- Co2CuGe2 in Pnma: r2SCAN largest atomic moment 1.09 μB, magnetisation 0.00 T, size of the spin polarisation at Fermi level 0.00 %, lead of parallel spins over the best other order -30 meV per magnetic atom
- CrWO4 in C2/m: r2SCAN largest atomic moment 2.34 μB, magnetisation 0.00 T, lead of parallel spins over the best other order -38 meV per magnetic atom